Computed values

Crystal & Symmetry & System & Theory & Remark & Result \\
\hline
wet-etch reaction in which liquid water breaks the Ge-Ge bond of germanium modeled as a Ge(OH)$_{2}$F-GeH$_{3}$ cluster & - & +3 explicit H2O, pure H2O, associative & PBE0-D3(BJ)/SMD//B3LYP-D4 & this method missed its lab check; ωB97M-V's barriers for Ge and SiGe are far above those from measured etch rates & Gibbs energy barrier at 25 °C (largest rise from the reactants or any minimum reached first) 155.1 kJ/mol; log10 of the Eyring rate per bond in s⁻¹ (25 °C, in pure water) -14.4 \\
Al$_{2}$O$_{3}$(1$\bar{1}$02) (α phase, clean surface) & - & ordered monolayer of the amine C6H7N (R-NH2 → RNH2*, R = phenyl), surface density 2.74 molecules per nm², 2 in each cell & optB88-vdW on rev-vdW-DF2 geometries & not checked against measurements & reaction energy per molecule (from the uncoated surface and the gas, negative if favourable) -2.07 eV \\
beta-gallium(III) oxide & - & substitutional Li on the Ga site neighboring substitutional F on the O site (LiGa–FO), charge 0, spin 1/2, on the Ga site with 4 O at a mean 1.84 Å and the O site with 3 Ga at a mean 1.91 Å, about C1 symmetry, nucleus: O with 2 Ga at 1.89 to 2.02 Å and 1 Li at 1.95 Å, with the most spin & r2SCAN on HSE06 geometries & in a test radical the isotropic part was over 25% off the all-electron value & isotropic ¹⁷O hyperfine coupling a -102 MHz; axial ¹⁷O hyperfine coupling b (A∥ = a + 2b) -117 MHz \\
bare (110) surface of GaAs & - & etch step *GaCl + Cl2(g) → *GaCl-Cl + Cl (on 1 As), where Cl is shared with Ga (Cl2 splitting its Cl-Cl bond; once the site has reacted with 1 Cl2), simulation cell of 1.35 nm² & r2SCAN+rVV10 & its k-points omit Γ, so the gap may be too wide & highest occupied level of the slab (before the step, relative to vacuum) -5.94 eV; lowest unoccupied level of the slab (before the step, relative to vacuum) -4.24 eV \\
Ge–O scission in SiGe oxide by F⁻(aq) (cluster model: Ge(OH)$_{3}$-OSiH$_{3}$) & - & without additional explicit water molecules, etchant 1 mol L⁻¹, associative route & DLPNO-CCSD(T)/CBS//B3LYP-D4 plus ωB97M-V/SMD solvation & this method missed its lab check; with so few waters the separated reactants lie too high, so the etchant seems too reactive & Gibbs energy of the reactant complex relative to the separated reactants (25 °C) -39.2 kJ/mol; Gibbs energy of the first transition state relative to the separated reactants (Ge-F forms, 25 °C) -28.8 kJ/mol; Gibbs energy of the intermediate relative to the separated reactants (adduct, 25 °C) -69.8 kJ/mol; Gibbs energy of the second transition state relative to the separated reactants (Ge-O breaks, 25 °C) -6.4 kJ/mol; Gibbs energy of the product complex relative to the separated reactants (25 °C) -27.6 kJ/mol \\
CoH(PF$_{3}$)$_{4}$* dissociation to Co(PF$_{3}$)$_{4}$* + H* on the CoSi$_{2}$(110) surface exposing both Co and Si & - & - & RPBE//rev-vdW-DF2 & this method puts whole depositions too far uphill & reaction energy (each species adsorbed separately) 0.83 eV \\
InSb (space group F-43m) doped with 4.5×10²⁰ cm⁻³ Be occupying 3.12% of the In sublattice & - & neutral dopant repeated periodically, cell clamped at the dopant-free r2SCAN+rVV10 lattice, SO coupling ignored & LAK on r2SCAN geometries & not checked against measurements & dopant scattering potential for holes (rms matrix element times cell volume, between states 0.48 Å⁻¹ apart and 0.25 eV from the band edge) 43 eV Å³ \\
Zr(cyclo[C(CH2)CHCHCHCH])(CH3O)(MeCp)(CH3) adsorbed on Si-terminated ZrSi2(021) (axes c < a < b) & - & - & rev-vdW-DF2 & - & shortest bond from adsorbate C to surface Si 1.94 Å; shortest bond from adsorbate C to surface Zr 2.82 Å; shortest bond from adsorbate H to surface Zr 2.27 Å; longest Zr-C bond length within the adsorbate 2.60 Å; longest C-C bond length within the adsorbate 1.50 Å; Zr-O bond length within the adsorbate 1.96 Å \\
cubic yttria & - & substitutional Zr on the Y site neighboring substitutional Zr on the Y site (ZrY–ZrY), ground-state configuration in each charge state & HSE06 & the supercell may bias an open shell's anisotropy; its two charges lie on unlike sites or axes; not checked against measurements & transition level above the valence band top at a hydrostatic volume change of -1.5% (0/-1) 5.488 eV; transition level above the valence band top at a hydrostatic volume change of +1.5% (0/-1) 5.381 eV; transition level above the valence band top at -2% biaxial strain in the (001) plane in the most favourable orientation (0/-1) 5.490 eV; transition level above the valence band top at +2% biaxial strain in the (001) plane in the most favourable orientation (0/-1) 5.334 eV; transition level above the valence band top at -1% strain under uniaxial stress along [110] in the most favourable orientation (0/-1) 5.440 eV; transition level above the valence band top at +1% strain under uniaxial stress along [110] in the most favourable orientation (0/-1) 5.399 eV \\
amorphous phase of In-Ga-Zn-O with 3:1:1 cation stoichiometry & - & In atom (with a share of the trapped electrons; neighbours O at 2.09, 2.15 and 2.17 Å; nearest metal Zn at 2.60 Å; 4.52 Å from the defect) at interstitial H (charge -1; as a hydroxyl; nearest metals Zn at 2.4 Å, In at 2.6 Å, Ga at 2.6 Å, In at 2.7 Å and In at 2.9 Å) & HSE06 on r2SCAN geometries & such values missed their lab check, which had only other elements; a learned potential made the glass; metals trap two of the electrons, and in HSE06 such forms are almost never as stable as charge +1; includes a lasting rearrangement of the glass & quadrupole coupling C_Q of ¹¹⁵In -296 MHz; field-gradient asymmetry η 0.72 \\
hafnium (Hf) & P6$_{3}$/mmc & K on a lattice site (KHf) & RPBE on r2SCAN geometries & not checked against measurements & solution energy (against bulk K) 3.85 eV \\
HBr adsorbate on non-crystalline Ta$_{2}$O$_{5}$ with an areal density of 4.7 OH groups per nm² & - & molecular adsorption, coverage 0.79 nm⁻² & rev-vdW-DF2//r2SCAN+rVV10 & not checked against measurements; one small patch, and a learned potential made the glass; the surface is metastable, as it has a lower form; at best metastable, as a reacted form is lower in r2SCAN+rVV10 & adsorption energy (negative if bound) -0.43 eV \\
tungsten disilicide (WSi$_{2}$) & I4/mmm & Cd solute, rich limits from the elemental reference phases or the onset of spontaneous vacancy formation, neglecting secondary compound phases & optB86b-vdW on r2SCAN geometries & not checked against measurements; may not be converged with the cell's size; a lower, disordered structure isn't counted; this route is in doubt & equilibrium activation energy of diffusion as an interstitial, from its most stable site (W-rich) 6.85 eV; equilibrium activation energy of diffusion as an interstitial, from its most stable site (Si-rich) 6.39 eV \\
gaseous Mo(PhEt)(CO) & - & name: carbonyl(ethylbenzene)molybdenum & G0W0@ωB97X-D3(BJ)//ωB97X-D3(BJ) & not checked against measurements & binding energy of occupied level 7 (counted from the highest, with levels of like energy grouped) 12.4 eV; binding energy of occupied level 8 (counted from the highest, with levels of like energy grouped) 13.0 eV; binding energy of occupied level 9 (counted from the highest, with levels of like energy grouped) 13.3 eV; binding energy of occupied level 10 (counted from the highest, with levels of like energy grouped) 14.1 eV; binding energy of occupied level 11 (counted from the highest, with levels of like energy grouped) 14.2 eV; binding energy of occupied level 12 (counted from the highest, with levels of like energy grouped) 14.2 eV \\
2H-tungsten diselenide & - & substitutional Be on the W site (BeW) & r2SCAN+rVV10 with HSE06 band edges & a lower state may be missing; unreliable, as a larger cell changes the relaxation energy greatly & relaxation energy (hole capture at charge -2) 0.17 eV \\
ordered Mg$_{0.5}$Zn$_{0.5}$O & Pmc2$_{1}$ & substitutional Ca on the Zn site (CaZn), alloy with an ordered atomic arrangement & HSE06 & this charge state isn't settled & distance from the Ca atom to its nearest neighbour, O (charge 0) 2.17 Å; displacement of the Ca atom from the lattice site (charge 0) 0.08 Å \\
the gas-phase ligand exchange TiH3I + AlH3 → TiH4 + AlH2I & - & - & ωB97X-D3(BJ) & - & Ti-I distance (reacting bond in the first reactant) 2.51 Å; Ti-I Mayer bond order (reacting bond in the first reactant) 1.20; Hirshfeld charge on the Ti in the first reactant 0.46 e; Al-H distance (reacting bond in the second reactant) 1.59 Å; Al-H Mayer bond order (reacting bond in the second reactant) 0.95; Hirshfeld charge on the Al in the second reactant 0.49 e \\
polar Pca2₁ phase of HfO$_{2}$ with 6.25 cat.% Ti & - & (001) thin film, in-plane biaxial strain +2%, one Hf$_{30}$Ti$_{2}$O$_{64}$ quasirandom supercell, homogeneous ferroelectric switching along the polar/spacer layer-exchange path & r2SCAN+rVV10 & - & volume per cation site (at the transition state) 33.97 Å³; theoretical band gap (at the transition state) 3.5 eV \\
orthorhombic HfO$_{2}$ (Pbcn, nonpolar) doped with 6.25 cation% La and 3.12 anion% H & - & σ = 0, single SQS configuration, Hf$_{30}$La$_{2}$O$_{62}$H$_{2}$ & r2SCAN+rVV10 & - & effective coordination number of La 6.3; mean bond length of La 2.362 Å; effective coordination number of Hf 5.8; mean bond length of Hf 2.079 Å; effective coordination number of O 2.8; mean bond length of O 2.084 Å \\
amorphous phase of In-Ga-Zn-O with 2:3:1 cation stoichiometry & - & O atom (bonded to 2 In, 1 Ga and 1 Zn; 2.82 Å from the defect) at an O vacancy holding one H (charge +1; as H on metal; the missing O was bonded to 2 In and 2 Ga; nearest metals In at 2.1 Å, Ga at 2.2 Å, Ga at 2.4 Å, In at 2.5 Å and Zn at 2.9 Å) & LAK on r2SCAN geometries & such values missed their lab check; a learned potential made the glass & quadrupole coupling C_Q of ¹⁷O 2.75 MHz \\
cyclo[C(CHCH)CCCHCH] adsorbed on Al-terminated NiAl(100) & - & - & rev-vdW-DF2 & - & net Bader charge on the adsorbate -3.22 e; work function change on adsorption (one adsorbate per 1.0 nm²) -0.29 eV; highest harmonic wavenumber of the adsorbate 3101 cm-1 \\
amorphous gallium zinc oxide with an atomic Ga:Zn ratio of 1:2 & - & Ga atom (bonded to 4 O; 3.85 Å from the defect) at interstitial H (charge -1; as H on metal; nearest metals Zn at 1.6 Å, Ga at 2.9 Å, Zn at 3.0 Å, Zn at 3.2 Å and Ga at 3.4 Å) & LAK on r2SCAN geometries & such values missed their lab check; a learned potential made the glass; usually not the lowest form at this charge & quadrupole coupling C_Q of ⁷¹Ga -18.2 MHz \\
otherwise bare GaSb(110) & - & reaction H* + H* → H2(g) (recombinative desorption) at two bonded surface atoms (Ga-H and Sb-H), A = 1.58 nm² per surface cell & RPBE//r2SCAN+rVV10 & not checked against measurements & reaction energy (to the separated products) -0.33 eV; reaction energy (to the adsorbed products, before desorption) -0.27 eV; desorption energy of the gaseous product -0.06 eV \\
diamond cubic silicon & Fd$\bar{3}$m & Li interstitial neighboring Au on a lattice site ($\mathrm{Li_{i}}$–$\mathrm{Au_{Si}}$), charge +1, spin 3/2, about C3v symmetry, nucleus: Si with 3 Si at 2.35 to 2.38 Å, 1 Au at 2.47 Å and 1 Li at 2.77 Å, 2.47 Å from the atom with the most spin, mean of 3 alike & HSE06 & the ground state is unsure & net spin on the atom (in its Voronoi cell) 0.271 electrons; net s spin on the atom (in its PAW sphere) 0.012 electrons; net p spin on the atom (in its PAW sphere) 0.100 electrons; net d spin on the atom (in its PAW sphere) 0.006 electrons \\
platinum dialuminide (PtAl$_{2}$) & Fm$\bar{3}$m & disorder due to antisite defects, long-range order parameter S = 0.74, with 1 fully ordered and 0 fully disordered, static lattice, directionally averaged & r2SCAN + Kubo-Greenwood on PBEsol geometries & not checked against measurements; spin-orbit coupling, which is left out, would probably raise it & residual resistivity 44.2 μΩ cm \\
bare InP(110) surface & - & Cl atom (bonded to In of the surface) of reacted Si2Cl6 (split into Cl5Si2 (on P) and Cl (on In)), adsorbed at a surface density of 0.68 × 10¹⁴ per cm² & PBEsol ΔSCF on r2SCAN+rVV10 geometries & not checked against measurements; other products may be lower & core-level Cl 2p3/2 binding-energy shift (relative to Cl bonded to Si in gaseous Si2Cl6) -3.78 eV \\
ZrO$_{2}$ (polar orthorhombic Pca2₁) doped with Zn on 3.12% of the cation sublattice and charge-balanced by vacancies on 1.56% of O sites & - & (111) epitaxial film, biaxial strain of -2%, alloy modelled by one Zr$_{31}$ZnO$_{63}$ SQS, spatially uniform switching by oxygen transit through the metal planes, via Pbcm & r2SCAN+rVV10 & this method missed its lab check; real films switch at far lower fields & intrinsic coercive field from the path's steepest slope (forward) 12.6 MV/cm; intrinsic coercive field from the path's steepest slope (backward) 12.9 MV/cm \\
S replacing Si at the coincidence-lattice interface between Si-terminated NiSi$_{2}$(111) and Ta-terminated TaN(0001) in the WC structure & - & area per solute 0.88 nm², supercell with 7:12 surface cells, rotation angle 10.9°, in-plane strains in TaN of -1% and -1% & RPBE & the same calculation in r2SCAN missed its lab check; an idealized interface, with no sites tried inside the TaN; the conductor would break within itself first & Rice-Wang change in the work of separation per solute atom (negative if embrittling) (solute on the NiSi2 fracture surface) -0.15 eV \\
HCl-exposed a-HfO$_{2}$ (initially 6.7 OH/nm²), HCl uptake 1.7 nm⁻² & - & reaction HCl(g) → HCl(surface, split or whole), surface area of 1.20 nm² per cell & (RPA+rSE)@PBEsol//r2SCAN+rVV10 & not checked against measurements; a rebuilt layer, which a real surface needn't reach; one patch of a glass that a learned potential made; rSE may overbind here & mean reaction energy (from zero up to this coverage) -1.49 eV \\
β-Si$_{3}$N$_{4}$(10$\bar{1}$0) with a mixed termination of 4.5 NH$_{2}$ nm⁻² and 4.5 NH nm⁻² & - & etch step (*N)SiF3 + HF(g) → *NH + SiF4(g) (HF breaking the last Si-N back bond; once the site has reacted with 2 HF; the site also has a dative bond to *NH2), simulation cell of 1.32 nm² & rev-vdW-DF2//r2SCAN+rVV10 & not checked against measurements & adsorption energy before reaction (negative if bound) -0.80 eV; reaction energy (from the separated reactants to the separated products) -0.38 eV; reaction energy (from the separated reactants to the adsorbed products, before desorption) -1.33 eV; desorption energy of the gaseous product 0.96 eV \\
amorphous phase of In-Ga-Zn-O with 2:1:3 cation stoichiometry & - & In atom (bonded to 5 O; 3.29 Å from the defect) at interstitial H (charge +1; as a hydroxyl; nearest metals Zn at 2.2 Å, Zn at 2.4 Å, Zn at 2.4 Å, Zn at 2.5 Å and Zn at 3.2 Å) & r2SCAN & not checked against measurements; a learned potential made the glass; includes a lasting rearrangement of the glass; without the cell's charged background, about 0.2 eV higher per unit of positive charge; with the core hole its sign may differ & initial-state In 1s binding-energy shift (relative to its element's mean in the defect-free film) 0.07 eV; initial-state In 1s binding-energy shift (relative to the same atom without the defect) -0.01 eV \\
the reactant complex of the gas-phase insertion WOCl4 + SiHCl → WO(SiHCl2)Cl3 & - & singlet & PW6B95-D3(BJ)//ωB97X-D3(BJ) & not checked against measurements & enthalpy at 298 K relative to the separated reactants -80.1 kJ/mol \\